Task: estimate the r²SCAN result for tetragonal WCo2Ni (No. 123).
Answer: reflectance (450 nm) 66 %, reflectance (550 nm) 65 %, reflectance (633 nm) 66 % and reflectance (650 nm) 66 %

Q: What does r²SCAN give for orthorhombic WMo3 (No. 63)?
A: The reflectance (450 nm) is 60 %, the reflectance (550 nm) is 58 %, the reflectance (633 nm) is 58 % and the reflectance (650 nm) is 58 %.

Task: estimate the r²SCAN result for monoclinic LaRhIn (No. 12).
Answer: reflectance (450 nm) 45 %, reflectance (550 nm) 51 %, reflectance (633 nm) 53 % and reflectance (650 nm) 53 %

Task: estimate the r²SCAN result for tetragonal SrSc2In9 (No. 123).
Answer: reflectance (450 nm) 64 %, reflectance (550 nm) 71 %, reflectance (633 nm) 74 % and reflectance (650 nm) 74 %